Simulation summary

At the HSE06 (partly with r2SCAN force constants) + T-matrix level, silicon-site yttrium in zinc-blende Ge$_{0.5}$Si$_{0.5}$ (ordered model, charge +1, Y relaxed off the site) (remark: not checked against measurements; rough, as its electronic state depends on the k-points; the real, disordered material conducts heat much less well) shows a lowest resonant phonon-scattering frequency (sharp or broad, from the scattering phase shifts) of 1.3 THz.
According to HSE06 (partly with r2SCAN force constants) + T-matrix, an interstitial magnesium atom in wurtzite AlN (charge +2) (remark: not checked against measurements; the defect's scattering is probably a little low; a charged defect's resonance can depend on the cell's size) has a lowest resonant phonon-scattering frequency (sharp or broad, from the scattering phase shifts) of 6.0 THz.